At the PBE level, PbCo2ZrO6 (P4/mmm) shows a density of states within about 0.2 eV of the Fermi level of 0.473 states/eV per atom and a spin polarisation near the Fermi level of -29.60 %.

At the LAK level, NbTi3Si4 (Pmmm) shows a density of states within about 0.2 eV of the Fermi level of 0.535 states/eV per atom.

At the optB88-vdW level, technetium mononitride (P63/mmc) shows a density of states within about 0.2 eV of the Fermi level of 0.651 states/eV per atom and a mean Fermi velocity of 5.332 10⁵ m/s.

According to LDA, Ti5Al2C3 (R-3m) has a density of states within about 0.2 eV of the Fermi level of 0.345 states/eV per atom.

According to PBEsol, manganese (Im-3m) has a density of states within about 0.2 eV of the Fermi level of 2.010 states/eV per atom, a mean Fermi velocity of 2.890 10⁵ m/s, a spin polarisation near the Fermi level of 36.49 %, a shear modulus (Hill average) of 53.45 GPa, a Young's modulus (Hill average) of 149.9 GPa and an elastic constant C11 of 264.1 GPa. In experiments on Mn (I-43m), the shear modulus is 80 GPa. In experiments on Mn (α, complex cubic, I-43m), the Young's modulus is 200 GPa.

At the vdW-DF-cx level, InBNSb (Cm) (remark: doubtful) shows a density of states within about 0.2 eV of the Fermi level of 0.205 states/eV per atom.

According to PBE, C15 CaPd2 (Fd-3m) (at 4.5 GPa) has a density of states within about 0.2 eV of the Fermi level of 0.567 states/eV per atom.

At the PBEsol level, SrAuMnAs2 (I-4m2) shows a density of states within about 0.2 eV of the Fermi level of 0.270 states/eV per atom, a spin polarisation near the Fermi level of 49.48 % and a largest spin moment on one atom of 3.596 μB.

According to r2SCAN, MnSiSb2 (P3m1) (+3% biaxial (0001) strain at constant perpendicular cell length) has a density of states within about 0.2 eV of the Fermi level of 0.359 states/eV per atom, a mean Fermi velocity of 5.400 10⁵ m/s, a spin polarisation near the Fermi level of -20.51 % and a largest spin moment on one atom of 3.946 μB.

At the r2SCAN level, Ti2CrN3 (P-3m1) (+4.5% uniaxial strain along [0001]) shows a density of states within about 0.2 eV of the Fermi level of 0.390 states/eV per atom, a spin polarisation near the Fermi level of -5.50 % and a largest spin moment on one atom of 2.677 μB.

According to r2SCAN+SOC, TaVN2 (P-6m2) (+2% biaxial (0001) strain at constant perpendicular cell length) has a density of states within about 0.2 eV of the Fermi level of 0.068 states/eV per atom.

According to PBE, AuIn2 (Fm-3m) has a density of states within about 0.2 eV of the Fermi level of 0.352 states/eV per atom, a mean Fermi velocity of 11.57 10⁵ m/s, a shear modulus (Hill average) of 17.86 GPa, a Young's modulus (Hill average) of 48.14 GPa, an elastic constant C11 of 74.32 GPa and an elastic constant C12 of 42.06 GPa.

According to PBEsol, inverse perovskite Sc3InN (-0.5% (001) biaxial strain) has a density of states within about 0.2 eV of the Fermi level of 0.457 states/eV per atom, an energy relative to the unstrained cell of 0.782 meV/atom and a mean in-plane stress, positive in tension of -1.340 GPa.

At the revPBE level, Li3PAs2Cl2 (Fmm2) (at 3 GPa) (remark: doubtful) shows a density of states within about 0.2 eV of the Fermi level of 0.162 states/eV per atom.

At the PBE+D3(BJ) level, Na2AgSn (P63/mmc) (+2.25% uniaxial strain along [0001]) shows a density of states within about 0.2 eV of the Fermi level of 0.530 states/eV per atom, an energy relative to the unstrained cell of 1.539 meV/atom and a uniaxial stress, positive in tension of 0.721 GPa.

According to PBEsol, Gd2Pd2Pb (P4/mbm) has a density of states within about 0.2 eV of the Fermi level of 0.613 states/eV per atom, a spin polarisation near the Fermi level of 3.95 % and a largest spin moment on one atom of 6.796 μB.

According to PBE, Sc2In (P63/mmc) (-0.5% biaxial strain in the (11-20) plane) has a density of states within about 0.2 eV of the Fermi level of 1.337 states/eV per atom, an energy relative to the unstrained cell of 0.322 meV/atom and a mean in-plane stress, positive in tension of -0.621 GPa.

According to LDA, HfZrVTe6 (P3m1) has a density of states within about 0.2 eV of the Fermi level of 0.511 states/eV per atom, a spin polarisation near the Fermi level of 31.81 % and a largest spin moment on one atom of 1.151 μB.

According to PBEsol, CSi2 (Imma) has a density of states within about 0.2 eV of the Fermi level of 0.275 states/eV per atom, a shear modulus (Hill average) of 65.87 GPa and a Young's modulus (Hill average) of 173.1 GPa.

At the PBE level, Fe2Co4PbSi (R-3m) (-0.5% (0001) biaxial strain) shows a density of states within about 0.2 eV of the Fermi level of 0.617 states/eV per atom, a spin polarisation near the Fermi level of -23.41 %, a largest spin moment on one atom of 2.722 μB, an energy relative to the unstrained cell of 0.488 meV/atom and a mean in-plane stress, positive in tension of -1.202 GPa.

At the PBEsol level, InGa2Bi3 (P3m1) (at 1.5 GPa) shows a density of states within about 0.2 eV of the Fermi level of 0.112 states/eV per atom.

At the AM05 level, Ti3C2 MXene (P63/mmc) shows a density of states within about 0.2 eV of the Fermi level of 0.359 states/eV per atom.

At the PBEsol level, Pd3Ni3GeSi2 (P-6) (at 8 GPa) shows a density of states within about 0.2 eV of the Fermi level of 0.234 states/eV per atom.

At the RPBE level, Mo2Al2Cu (I4mm) shows a density of states within about 0.2 eV of the Fermi level of 0.672 states/eV per atom.

At the r2SCAN level, CrB-type ZrNi shows a density of states within about 0.2 eV of the Fermi level of 0.564 states/eV per atom and a mean Fermi velocity of 3.512 10⁵ m/s.

According to PBEsol, Pb2RuTaO6 (P4/mmm) (+2% uniaxial strain parallel to [001]) has a density of states within about 0.2 eV of the Fermi level of 0.296 states/eV per atom, a spin polarisation near the Fermi level of -38.81 %, a largest spin moment on one atom of 0.712 μB, an energy relative to the unstrained cell of 4.646 meV/atom and a uniaxial stress, positive in tension of 5.893 GPa.

According to TPSS, CoRh (Cmcm) (remark: not the ground state) has a density of states within about 0.2 eV of the Fermi level of 1.075 states/eV per atom, a mean Fermi velocity of 2.739 10⁵ m/s, a spin polarisation near the Fermi level of -15.96 % and a largest spin moment on one atom of 1.972 μB.

According to revPBE, BaTiGe (P4/nmm) (+1.6% biaxial strain in the (001) plane) has a density of states within about 0.2 eV of the Fermi level of 1.175 states/eV per atom.

At the PBE level, CsCl-type CoFe shows a density of states within about 0.2 eV of the Fermi level of 0.685 states/eV per atom, a mean Fermi velocity of 4.007 10⁵ m/s, a spin polarisation near the Fermi level of -55.01 % and a largest spin moment on one atom of 2.794 μB. Measurements on it find an ordered moment of 3 μB (CuZn type, for Fe, ordered state).

At the LDA level, TiNbCr2C2 (P4mm) shows a density of states within about 0.2 eV of the Fermi level of 0.429 states/eV per atom.

According to WC, CaZrPd4Bi2 (R-3m) (+1.5% (0001) biaxial strain) has a density of states within about 0.2 eV of the Fermi level of 0.268 states/eV per atom.

At the WC level, PtNi3SiGe3 (Pm) shows a density of states within about 0.2 eV of the Fermi level of 0.302 states/eV per atom.